DFT results

[r²SCAN+rVV10 on rescaled PBEsol geometries] hexagonal ruthenium (P63/mmc), solute W on the (0001) surface, substitutional W on a mid-terrace top-layer Ru site, one every 8.1 Å along the step direction, B-type step (close-packed, triangular microfacet), unreconstructed stepped (01-19) surface with alternating A/B steps and terraces averaging 10.5 Å wide: μ(W) = 0.0 μB